Simulation summary

At the SevenNet-l3i5 (machine-learned potential) level, the (11-20) face of O6SnV2 (P-31m) (4.9 Å slab) shows a specific surface energy of 0.91 J m⁻².